DFT results

According to RPBE//rev-vdW-DF2, the reaction Ti(N(CH3)2)2Cl2* + Si* → Ti(N(CH3)2)2Cl* + SiCl* on Si/Ti-terminated C54-TiSi2(131) (axes a < b < c) (remark: the saddle has no imaginary mode on a rigid slab; the barrier may be too low, as DFT didn't follow the whole path) has a transition-state energy relative to the separately adsorbed reactants of 1.00 eV.